Calculated properties

When Ru (Fm-3m) (in biaxial tension in (111), equal strains in the plane, free along its normal) is calculated with r²SCAN (remark: run without spin, though a magnetic state lies lower at the highest stress; past the first instability in r2SCAN), the mean in-plane true stress (at 15% biaxial strain) is 43.6 GPa and the mean in-plane true stress (at 16% biaxial strain) is 42.0 GPa.
We ran r²SCAN on InAs (F-43m) (in biaxial tension in (100), equal strains in the plane, free along its normal) and found that its mean in-plane true stress (at 22% biaxial strain) is -1.99 GPa.